{"compound": "Tb4N2Se3", "space_group": "C2/m", "system": "(31-2) surface, ending in N over Tb4Se3, from the bulk band edges", "method": "r²SCAN", "remark": "4f levels left out", "electron affinity [eV]": 3.03}
{"compound": "(110)-oriented A-site-ordered perovskite PrCu3Ru4O12 surface", "system": "terminated by 2 O, with O beneath", "method": "r²SCAN", "mean surface energy [J/m²]": 1.57, "mean tensile surface stress averaged over directions [N/m]": 1.3}
{"compound": "Cu8SiSe6", "space_group": "Pmn21", "system": "Al on Si's site, in the growth that favours it most", "method": "r2SCAN with HSE06 band edges", "remark": "By its imaginary polar vibration the perfect crystal would distort at 0 K, and these numbers are for the undistorted form", "formation energy with Fermi level in mid gap [eV]": 0.26}
{"compound": "boron nitride (BN)", "space_group": "F-43m", "system": "complex formed by a substitutional Si impurity at the B site and a B vacancy defect", "method": "r²SCAN", "transition level above valence band (+1/0) [eV]": 0.59, "transition level above valence band (0/-1) [eV]": 1.64, "transition level above valence band (-1/-2) [eV]": 2.52}
{"compound": "(111)-oriented half-Heusler TiRhSb surface", "space_group": "F-43m", "system": "Sb-terminated, with Rh beneath", "method": "r²SCAN", "work function [eV]": 4.66}
{"compound": "WS1.872O0.128", "space_group": "R3m", "system": "random alloy", "method": "r2SCAN+rVV10", "volume [Å³ per atom]": 17.9}
{"compound": "HfI4", "space_group": "C2/c", "system": "interstitial I", "method": "r2SCAN+rVV10 with HSE06 band edges", "transition level above valence band (+1/-1) [eV]": 1.49, "transition level below conduction band (+1/-1) [eV]": 1.37}
{"compound": "(40-1)-oriented Ta2PtS6 surface", "space_group": "C2/m", "system": "S-terminated, with S, Ta, S and Pt beneath", "method": "r2SCAN+rVV10", "outer atoms move out from slab middle (S) [Å]": -0.65}
{"compound": "(001)-oriented GdAu2Si2 surface", "space_group": "I4/mmm", "system": "terminated by a half layer of Gd, with Si beneath", "method": "r²SCAN", "moment within spheres of topmost atoms (Gd) [μB]": 7.11}
{"compound": "SrSi2O5", "space_group": "Cmce", "system": "(001) surface, ending in Sr over 2 O, from the bulk band edges", "method": "r²SCAN", "ionization potential [eV]": 5.05}
{"compound": "MgAl4O7", "space_group": "C2/c", "system": "(001) surface, ending in O over 2 O, from the bulk band edges", "method": "r²SCAN", "ionization potential [eV]": 8.38}
{"compound": "EuPt2Si2", "space_group": "P4/nmm", "system": "neutral Si vacancy defect, Wyck. 2b, frac. coords. 0.75 0.25 0.5, Si-rich environment", "method": "r²SCAN", "defect formation energy [eV]": 1.55}
{"compound": "ordered Ga0.75Al0.25Sb", "space_group": "P-43m", "system": "substitutional Mg impurity at the Al site", "method": "r2SCAN+rVV10 with HSE06 band edges", "transition level above valence band (0/-1) [eV]": 0.02, "transition level below conduction band (0/-1) [eV]": 1.04}
{"compound": "(110)-oriented fluorite-type AuGa2 surface", "system": "terminated by a half layer of AuGa2, with AuGa2 beneath", "method": "r²SCAN", "tensile surface stress averaged over directions [N/m]": 0.7}
{"compound": "strontium hexafluorogermanate (SrGeF6)", "space_group": "R-3", "system": "(01-12)-oriented surface, F-terminated, with 2 F beneath, from the bulk band edges", "method": "HSE", "electron affinity [eV]": 2.22}
{"compound": "monoclinic HfO2", "space_group": "P21/c", "system": "Y on Hf's site next to Zr on Hf's site", "method": "HSE", "remark": "the host may rearrange around Y_Hf(+1)", "binding energy (positive if they attract) (Fermi level at the host's own trapped hole's level) [eV]": -0.02}
{"compound": "V4MoFe", "space_group": "P4/mmm", "system": "(100) surface, ending in half a plane of V2Mo over V2Fe", "method": "r²SCAN", "work function [eV]": 3.54}
{"compound": "carbon (C)", "space_group": "Fd-3m", "system": "Hf_i migration, diamond-cubic, q = 0", "method": "r²SCAN", "migration barrier (in all three dimensions) [eV]": 3.27}
{"compound": "2H-MoS2", "space_group": "P63/mmc", "system": "Hf on Mo's site", "method": "HSE", "zero phonon line (hole capture at charge -2) [eV]": 0.79, "relaxation energy (hole capture at charge -2) [eV]": 0.02, "emission peak if radiative (hole capture at charge -2) [eV]": 0.77, "emission width at 300 K (hole capture at charge -2) [eV]": 0.07}
{"compound": "(110)-oriented Y2IrAgC surface", "space_group": "P4/mmm", "system": "terminated by a half layer of Y, with IrAgC beneath", "method": "r²SCAN", "tensile surface stress averaged over directions [N/m]": 0.2}
{"compound": "ordered Hf0.25Ti0.75O2", "space_group": "P-1", "method": "r²SCAN", "calculated least direct gap with spin-orbit coupling [eV]": 2.99}
{"compound": "potassium oxopentachloromolybdate(V) (K2MoOCl5)", "space_group": "Pnma", "system": "(001)-oriented surface, Cl-terminated, with OCl and Cl beneath", "method": "r2SCAN+rVV10", "surface energy [J/m²]": 0.21}
{"compound": "hexagonal titanium diboride", "system": "neutral B vacancy defect, B-rich growth conditions", "method": "r²SCAN", "unrelaxed formation energy [eV]": 3.49, "change of net moment [μB]": 0.0}
{"compound": "hafnium silicate (HfSiO4)", "space_group": "I4_1/amd", "system": "complex formed by a substitutional B impurity at the Si site and a substitutional N impurity at the O site", "method": "HSE", "remark": "B_Si–N_O(+1) has rearranged away from the named sites", "metastable transition level above valence band (+2/+1) [eV]": 1.25, "metastable transition level below conduction band (+2/+1) [eV]": 5.99, "metastable transition level above valence band (+1/0) [eV]": 2.72, "metastable transition level below conduction band (+1/0) [eV]": 4.52}
{"compound": "(010)-oriented HfAu3 surface", "space_group": "Pmmn", "system": "terminated by a half layer of Au, with HfAu beneath", "method": "r²SCAN", "work function [eV]": 4.65}
{"compound": "Mn6Ga29", "space_group": "P-1", "system": "neutral Mn vacancy defect, under Mn-rich conditions, 2i site with fractional coordinates 0.0, 0.34, 0.34", "method": "r²SCAN", "unrelaxed formation energy [eV]": 1.87, "change of net moment [μB]": 1.5}
{"compound": "InGaZnO4", "system": "Fe migration by the interstitial mechanism, ordered crystalline, charge +2, unpaired electrons: 4", "method": "HSE", "remark": "this method missed its lab check", "migration barrier (along [0 1 0]) [eV]": 0.38}
{"compound": "(100)-oriented CsMn2V2O7Cl surface", "space_group": "Pma2", "system": "terminated by a half layer of Mn2Cl, with O beneath, from the bulk band edges", "method": "HSE", "electron affinity [eV]": 2.86}
{"compound": "(111)-oriented B2 ScPt surface", "system": "terminated by a half layer of Pt, with Sc beneath", "method": "r²SCAN", "outer atoms move out from slab middle (Pt) [Å]": -0.42}
{"compound": "cubic gallium arsenide", "system": "substitutional Cr impurity at the Ga site", "method": "r2SCAN with HSE06 band edges", "unpaired electrons (charge +1)": 2, "unpaired electrons (charge 0)": 3, "unpaired electrons (charge -1)": 4}
{"compound": "C14H8N2O6U", "space_group": "P-1", "method": "r2SCAN+rVV10", "exfoliation energy [meV/Å²]": 13.8, "exfoliation energy [meV/atom]": 34, "layer ionisation energy [eV]": 6.19, "layer electron affinity [eV]": 4.48}
{"compound": "Ag2SnSe3", "space_group": "Imm2", "system": "H at an interstitial site, growth conditions giving the lowest defect formation energy", "method": "r2SCAN+rVV10 with HSE06 band edges", "formation energy with Fermi level at valence band top (charge +1) [eV]": 1.00, "formation energy with Fermi level at valence band top (charge 0) [eV]": 1.05}